First-principles data

Ge(110), with one H on each top Ge atom, etch step (*Ge)(*GeH)2Ge• + NF3(g) → (*Ge)(*GeH)2GeF + NF2(g) (the dangling bond taking F from NF3), 1.36 nm² cell; HSE06-D3(BJ)//r2SCAN+rVV10 (remark: its k-points omit Γ, so the gap may be too wide); calculated gap of the thin slab with its surface states (before the step): 1.15 eV; highest occupied level of the slab (before the step, relative to vacuum): -5.03 eV; lowest unoccupied level of the slab (before the step, relative to vacuum): -3.88 eV; calculated gap of the thin slab with its surface states (at the transition state): 1.12 eV; calculated gap of the thin slab with its surface states (after the step, with any gaseous product gone): 2.47 eV; highest occupied level of the slab (after the step, with any gaseous product gone, relative to vacuum): -5.36 eV
a bilayer of HfSSe (S-Hf-Se from the bottom) on HfSe2 sliding from AbC AcB to AbC BaC stacking, sites lettered from the bottom, anions in capitals, strained to a common lattice; DFT (LDA) (remark: not checked against measurements; rough, as the gap is nearly or fully closed); change in the electrostatic potential step (vacuum above minus below): -139.7 mV; switchable 2D polarization (half the magnitude of the change in the vertical dipole per area): 0.619 pC/m; sliding barrier (out of AbC BaC stacking): 11.82 meV per unit cell; sliding barrier per area (out of AbC BaC stacking): 1.027 meV/Å²; sliding barrier (out of AbC AcB stacking): 10.21 meV per unit cell; peak interlayer shear stress (out of AbC BaC stacking): 236 MPa
the reaction CH3NH2* → CH2NH2* + H* on Pt(111); optB88-vdW//rev-vdW-DF2 (remark: the same calculation in rev-vdW-DF2 missed its lab check); activation barrier from the adsorbed reactant: 1.19 eV; energy of the transition state relative to the gas-phase reactant: -0.25 eV
gaseous BHMeCl, name: chloro(methyl)borane; G0W0@ωB97X-D3(BJ)//ωB97X-D3(BJ); binding energy of occupied level 7 (counted from the highest, with levels of like energy grouped): 17.1 eV
unmodified MgO (100) surface, ordered monolayer of the thiol C10H5F17S (R-SH → RS* + H*, R = 1H,1H,2H,2H-perfluorodecyl, H* on a surface anion); rev-vdW-DF2 (remark: not checked against measurements; a small difference, which magnifies errors; at one density or more, protons moved, so the layer isn't quite the equation's product); reaction energy per added molecule (on going from 2.84 to 3.25 per nm², negative if favourable): -0.9 eV; reaction energy per added molecule (on going from 3.25 to 3.79 per nm², negative if favourable): -1.8 eV
Ga3AlP4 (space group P-43m, No. 215), silicon-on-phosphorus substitution (Si_P), an ordered alloy; DFT-HSE06; distance from the Si atom to its nearest neighbour, Ga (charge 0): 2.37 Å; displacement of the Si atom from the lattice site (charge 0): 0.10 Å
amorphous In-Ga oxide (In:Ga = 1:2), O atom (bonded to 3 In and 1 Ga; 3.40 Å from the defect) at an O vacancy (charge 0; the missing O was bonded to 2 In and 1 Ga; nearest metals In at 1.8 Å, Ga at 1.8 Å, In at 2.5 Å, Ga at 3.6 Å and Ga at 3.6 Å); DFT-r2SCAN (remark: not checked against measurements; a learned potential made the glass; with the core hole its sign may differ); initial-state O 1s binding-energy shift (relative to its element's mean in the defect-free film): 0.15 eV; initial-state O 1s binding-energy shift (relative to the same atom without the defect): 0.02 eV
the aqueous cleavage of the Si-N bond of SiF3-NHCH3 (a cluster model of SiCN) by water, 3 further explicit waters, in pure water, associative path; LC-ωPBE-D3(BJ)/SMD//B3LYP-D4 (remark: this method missed its lab check; the change with temperature is unreliable; ωB97M-V's Si-N barriers are far below those from measured etch rates); log10 of the Eyring rate per bond in s⁻¹ (80 °C, in pure water): 4.9; log10 of the Eyring rate per bond in s⁻¹ (160 °C, in pure water): 6.4
baddeleyite-type HfO2, magnesium–scandium complex (Mg_Hf–Sc_Hf), charge -1; DFT-r2SCAN (remark: such values missed their lab check, which had only other elements); initial-state Hf 4f binding-energy shift from the perfect crystal (one atom 4.4 Å from the defect's centre): -0.28 eV; initial-state Hf 4f binding-energy shift from the perfect crystal (one atom 4.5 Å from the defect's centre): -0.19 eV
the reaction Rh(EtCp)(cod)* + O* → Rh(EtCp)* + cyclo[CH(O)CH2CH2CHCHCH2CH2CH]* on Rh(111) precovered with 7.6 O per nm², 1.57 nm² cell, cod: 1,5-cyclooctadiene; optB88-vdW//rev-vdW-DF2 (remark: the same calculation in rev-vdW-DF2 missed its lab check on clean surfaces' barriers; includes a transfer of charge that depends on the cell, and is probably overstated; the layer has a lower arrangement that the search missed; the barrier may be too high, as the path starts above the reactants' lowest state; the layer rearranges into a higher form than its reference, and a lower one may exist; the search may have missed a lower arrangement of the layer; only an estimate, as no saddle converged); activation barrier from the separately adsorbed reactants: 2.37 eV
gaseous Ir(acac)2, name: bis(acetylacetonato)iridium; G0W0@ωB97X-D3(BJ)//ωB97X-D3(BJ) (remark: not checked against measurements); binding energy of occupied level 13 (counted from the highest, with levels of like energy grouped): 12.9 eV; binding energy of occupied level 14 (counted from the highest, with levels of like energy grouped): 13.1 eV; binding energy of occupied level 15 (counted from the highest, with levels of like energy grouped): 13.3 eV; binding energy of occupied level 16 (counted from the highest, with levels of like energy grouped): 13.6 eV; binding energy of occupied level 17 (counted from the highest, with levels of like energy grouped): 13.8 eV; binding energy of occupied level 18 (counted from the highest, with levels of like energy grouped): 14.3 eV
5-cation-layer free-standing (111) slab of cubic P-43m ZrO2, at -4.5% biaxial strain, bare, held to its symmetry; r2SCAN+rVV10 (remark: not checked against measurements; keeps its phase only while its symmetry is held); surface stress along the cell's 6.89 Å edge (positive if tensile): 4.99 N/m; surface stress perpendicular to the cell's 6.89 Å edge (positive if tensile): 4.97 N/m; magnitude of the shear surface stress along the cell's 6.89 Å edge: 0.01 N/m